DFT results

Crystal, Space group, System, Method, Electron affinity [eV]
vlodavetsite (Ca2Al(SO4)2ClF2·4H2O), -, "(001) slab, terminated by F over 4 H, from the bulk band edges", r²SCAN, 2.46
BaCuTaS4, P21/m, "(111) surface, ending in CuS over S and S, from the bulk band edges", HSE, 3.74